Computed values

According to r2SCAN+rVV10, Ge$_{10}$As$_{40}$Te$_{50}$ glass (at.%) (remark: a learned potential made the glass) has a harmonic heat capacity (500 K) of 0.243 J/(g K) and a harmonic heat capacity (600 K) of 0.244 J/(g K).